Simulation summary

When LiLa2TaO6(010) in P2_1/c, No. 14 (5.8 Å slab) is calculated with HSE06@PBE, the calculated band gap is 4.77 eV.
When SnPbGe2Se4 in Pm, No. 6 is calculated with r2SCAN+rVV10, the hole effective mass (harmonic mean over directions) is 0.379 m_0.
When the (110) surface of rock-salt ZnO in Fm-3m (9.1 Å film) is calculated with GGA-PBEsol, the ⟨d_NN⟩ is 2.046 angstrom, the extent of the slab's atomic coordinates along the surface normal is 7.451 angstrom and the smallest interatomic separation is 2.021 angstrom.
When CdNi2O4 in Fd-3m, No. 227 is calculated with LDA, the N(E) within ~0.4 eV of E_F is 0.621 states/eV per atom, the spin polarization near the Fermi level is 49.01 % and the largest on-site spin moment is 0.595 Bohr magnetons.